{"compound": "rubidium manganese chromium sulfide RbMn3Cr2S8", "space_group": "C2/m", "method": "GGA-PBEsol", "average distance from Cr to its 6 nearest neighbors [Å]": 2.364, "average distance from Mn to its 6 nearest neighbors [Å]": 2.331}